Calculated properties

PET-OMat-S (machine-learned potential) gives a neutral Ag vacancy (site 1 of 2) in Ag4GeSb3Te8 (space group R-3m) (32-atom cell, from the pure elements) a formation energy of 0.13 eV. r2SCAN+rVV10 gives the neutral point defect Va_{F} (site 2 of 2) in Rb3BiF6 (space group R3, no. 146) (30-atom supercell, referenced to the pure elements) a formation energy of 5.19 eV. DFT-PBEsol predicts that a neutral Ge vacancy (next to 6 Ge, 2 Nb, 3 Si and 3 Ti) in TiSiNbGe3 (space group C2) (36-atom cell, from the pure elements) has a formation energy of 1.70 eV. MACE-MPA-0 (machine-learned potential) gives the neutral point defect Va_{Mo} (site 3 of 3) in Hf2TiMo3N6 (space group P1, no. 1) (36-atom supercell, referenced to the pure elements) a formation energy of -0.24 eV.